formula  space group  system  expt.  theory  remark  result
yttrium orthoaluminate (YAlO3)  R-3c, no. 167  (11-20) face, d_slab = 5.3 Å  -  DFT (LDA)  -  electron affinity 2.74 eV
YSc6AlN8  C2/m, no. 12  neutral v_{N} defect (next to 1 Al, 4 Sc and 1 Y), 32-atom cell, chemical potentials of the pure elements  -  SevenNet-l3i5 (machine-learned potential)  -  ΔE_f 3.28 eV
In5Al3N8  Cm, no. 8  neutral v_{In} defect (site 3 of 5), simulation box of 32 atoms  -  DFT-PBEsol  -  total magnetization of the cell 3.001 Bohr magnetons; maximum site-projected spin moment 0.483 Bohr magnetons
ZrTiMoN3  Pm, no. 6  -  -  vdW-DF-cx  -  DOS within ~0.4 eV of E_F 0.349 states/eV per atom
PtNiAl3  -  slab cut parallel to the (11-20) plane, ~8 Å thick  -  DFT-PBEsol  -  calculated bandgap energy 0.00 eV
(11-20) MgZnO2 surface  P3m1, no. 156  d_slab = 9.8 Å  -  DFT-PBE  -  electron affinity 3.39 eV
(110) CrAu4 surface  I4/m, no. 87  d_slab = 13.8 Å  -  PW91  -  workfunction 4.97 eV
HfScW2Mo2  Imm2, no. 44  -  -  optB88-vdW  -  formation energy from the elements -0.09 eV atom⁻¹
CsInSe3  P21/c, no. 14  -  -  DFT-PBEsol  -  mean atomic volume 34.6 A^3/atom
CsRbK2Nb4O12  I4/mmm, no. 139  -  -  DFT-PBEsol  -  Hill shear modulus 118.8 GPa; modulus of elasticity (Hill average) 294.0 GPa; maximum zone-centre phonon frequency ω_max of the modelled cell 799.9 cm-1; Poisson's ratio (Voigt–Reuss–Hill average) 0.238; longitudinal acoustic velocity (polycrystalline average) 7.939 km s⁻¹; S-wave velocity of the polycrystalline material 4.657 km s⁻¹
CdZnO2  P3m1, no. 156  Ni_{Zn} defect, 1 out of 9  -  AM05  -  total magnetization of the cell 2.08 Bohr magnetons; maximum site-projected spin moment 1.615 Bohr magnetons
(110) Pb5S2Se3 surface  C2/m, no. 12  d_slab = 8.2 Å  -  r²SCAN+rVV10  doubtful: it includes the strain energy of another functional's geometry  surface energy σ 0.51 J m⁻²
Cr2TiS4  C2/m  (001) surface, 5.3 Å film  -  DFT-PBEsol  -  DOS within ~0.2 eV of E_F 0.758 states/eV per atom; spin polarization near the Fermi level 23.25 %; maximum site-projected spin moment 1.346 Bohr magnetons
InGa3Te2Se2  P3m1, no. 156  -  -  PBE+D3(BJ)  -  a-axis lattice constant 3.989 Å; lattice constant c 16.33 Å
(11-20) CdGePAs surface  R3m, no. 160  d_slab = 6.2 Å  -  DFT-PBEsol  -  DOS within ~0.2 eV of E_F 0.321 states/eV per atom
Pd5AlI2  -  Te_{I} defect in a sheet, 1 out of 8  -  DFT-PBEsol  doubtful  workfunction 4.34 eV
(001) CsBaI3 surface  Pnma, no. 62  d_slab = 10.1 Å  -  PBEsol+D3(BJ)  -  electron affinity 1.86 eV
AlSb  F-43m  (110) surface, 13.2 Å film  ionisation energy 5.22 eV (single crystal, (110) face, 2e+17 carriers per cm³, 300 K, p-type, photoemission threshold)  DFT (LDA)  -  ionization potential (IP) 5.01 eV
NiIn2  I4/mcm, no. 140  Pt_{Ni} defect, 1 out of 8  -  DFT-PBEsol  -  DOS within ~0.4 eV of E_F 0.479 states/eV per atom
antifluorite Mg2Ge  Fm-3m  (111) surface, 11.1 Å film  -  DFT-PBE  -  electron affinity 2.79 eV
(100) FeAlF5 surface  Immm, no. 71  d_slab = 7.2 Å  -  DFT-PBE  -  mean nearest-neighbour distance 1.820 Å; extent of the slab's atomic coordinates along the surface normal 5.784 Å; minimum atomic pair distance r_min 1.722 Å
SnPt2SSe5  Cm, no. 8  two-dimensional (2D) nanosheet, 1L nanosheet  -  DFT-PBEsol  -  calculated minimum direct band gap 1.303 eV
ZrSSe  P3m1, no. 156  two-dimensional (2D) nanosheet, 1L nanosheet  -  rev-vdW-DF2  -  cleavage energy 0.32 J m⁻²
NaLiNb2O6  R3  Mg substituting for Li, 1 in 4  -  DFT-PBEsol  -  a-axis lattice constant 5.333 Å; lattice constant c 13.79 Å; mean distance between the dopant and its 6 nearest neighbours 2.152 Å; lattice volume change on a per-atom basis -0.207 %